First-principles data

## H-for-O substitution in the W(110)/a-HfO$_2$/W(110) stack (excess O: 6.2 nm⁻²), 1.3 Å from the electrode's outer plane at interface 1, at a site bonded to 1 Hf + 2 W, 8.8×10¹³ per cm²
DFT (PBEsol) results
remark: one site in one model; not checked against measurements
defect formation energy at the electrode Fermi level, referenced to H$_2$ and O$_2$ molecules: 3.59 eV